Q: What does DFT (PBE) give for the (010) surface of MgZnF4 [Cmmm] (t_film = 13.5 Å)?
A: The VBM depth below vacuum is 8.1 eV.

Task: estimate the revPBE result for the (001) surface of rock-salt stannous telluride [Fm-3m] (t_film = 6.3 Å).
Answer: VBM depth below vacuum 3.7 eV